Computed values

Within first-order quasi-harmonic phonons in HSE06 (with r2SCAN's k-mesh correction), Hf15CaO31 (space group P1) is found to have a V(300 K) from first-order QHA with HSE06 of 12.03 Å³ per atom and a HSE06 share of the thermal expansion from γ > 0 modes offset by γ < 0 modes at room temperature of 0.00 %.

AlMn6Ge (space group P4/mmm) was studied in r²SCAN, where its mean atomic volume equals 14 Å³ per atom.

Within DD-RSH-CAM with spin-orbit coupling, Na3GeTaSi3O12 (space group Cc) is found to have a calculated smallest vertical gap relative to the band gap E_g, both from DD-RSH-CAM of 0.00 eV.

Within r²SCAN, Mn3GeC (space group Pm-3m) is found to have a largest atomic magnetic moment of 0.99 μ_B and a magnetization of 0.65 T.

In2CuAgTe2Se2 (12-1) (space group C2) was studied in r2SCAN+rVV10, where its γ_surf equals 0.5 J m⁻².

Within a model fitted to full electron-phonon transport (PBEsol, on bands fitted to HSE06's, with spin-orbit coupling), Zn3CdS4 (space group P-43m) is found to have an optimised power factor S²σ for hole doping (directional mean, model calibrated on full matrix elements) of 11 μW/(cm K²).

Within Boltzmann equation in PBEsol, AlZn2CuTe4 (space group I-42m) (temperature: 300) is found to have an isotropic average of κ_ph at room temperature from the Peierls-Boltzmann equation at the PBEsol level of 12.25 W/mK, a smallest principal value of the PBEsol BTE lattice thermal conductivity tensor at room temperature of 12.04 W/mK, a PBEsol-BTE phonon thermal conductivity anisotropy factor (maximum/minimum) at room temperature of 1.03, a phonon ⟨Γ/ω⟩ at room temperature (PBEsol, BTE) of 1.10 % and an interband tunnelling share of κ_lat at room temperature (Boltzmann equation, PBEsol functional) of 1.00 %.

Ni8ScP2 (001) (space group C2/m) (no spin) was studied in r²SCAN, where its WF equals 4.6 eV.

olivine cadmium orthogermanate was studied in HSE, where its calculated smallest direct band-gap energy E_g,dir equals 2.80 eV and its calculated SOC-corrected band gap equals 2.79 eV. Measurements on it find a band gap of 3.15 eV (indirect).

Within r²SCAN, NaNb3Te4O16 (space group P21/m) is found to have a net magnetic moment μ of 0.0 μ_B/atom.

Li2ZrF6 (space group P-31m) was studied in r2SCAN+D4, where its mass density equals 3.72 g/cm3 and its decomposition energy ΔE_d (compound minus competing phases) equals -8 meV per atom.

Hf5K4O12 (space group P-3m1) was studied in HSE06, with r2SCAN's spin-orbit correction, where its calculated absorber energy bandgap (E_g) in the photodiode equals 4.79 eV.

Within Boltzmann equation in r2SCAN+rVV10, with Si's mass set to 72.6, orthorhombic silicon diarsenide (temperature: 300, mass of: Si, mass: 72.6) is found to have a wave-like tunneling fraction of the lattice thermal conductivity at room temperature from the Boltzmann transport equation in r2SCAN with the mass of one element altered of 0.43 %, a r2SCAN BTE 4ph share of heat-carrying phonon scattering at room temperature with mass substitution on one element of 8.0 %, a mean free path Λ_50 at which the normalized cumulative κ_lat reaches 0.5 (r²SCAN BTE, one element's mass modified, T = 300 K) of 83.3 nm, a BTE-calculated LTC along the a axis at room temperature using r2SCAN with one element assigned a different mass of 5.33 W/mK, a r2SCAN lattice thermal conductivity κ_lat in the b direction at room temperature from the Boltzmann transport equation with one element's mass altered of 1.65 W/mK and a κ_ph ∥ c (300 K, phonon BTE, DFT-r2SCAN, modified mass for one element) of 37.14 W/mK.

Bi2Pt3Se2 (space group I213) was studied in r2SCAN+rVV10, where its mean atomic volume equals 22 Å³ per atom.

Within HSE, ilmenite-type LiAsO3 (space group R-3) is found to have a total (electronic + ionic) dielectric constant of 10.

Bi2GaIn (103) (space group P-4m2) was studied in r2SCAN+rVV10, where its γ_surf equals 0.4 J m⁻².

Within r2SCAN+rVV10, W2Si (100) (space group Fddd) is found to have a γ_surf of 3.1 J m⁻².

GaPd2Te (space group P21/c) was studied in r²SCAN, where its mass density equals 8.94 g/cm3, its decomposition energy ΔE_d (compound minus competing phases) equals 32 meV per atom, its E_coh equals 3.83 eV/atom and its Fermi-level density of states equals 0.33 per eV per atom.

Within r2SCAN+U, La4Cu3MoO12 (space group P21/m) is found to have a calculated E_gap of 1.5 eV.

SrLiAs (101) (space group Pnma) was studied in r2SCAN+rVV10, where its γ_surf equals 0.9 J m⁻².

Within r²SCAN, Ca2PF (space group Pmmn) is found to have a heat of formation of -2.4 eV/atom.

Al2Ga2Sb2O9 (space group Pbam) was studied in r2SCAN+U, where its net magnetic moment μ equals 0.0 μ_B/atom.

Ti2CaN3 (space group P-3m1) was studied in r²SCAN, where its r2SCAN resistivity of a square wire of width 8 nm at room temperature equals 70.2 μΩ-cm.

NiSc2Si (space group Amm2) was studied in r2SCAN+rVV10, from the optical spectrum, where its free-carrier plasma energy equals 3.40 eV.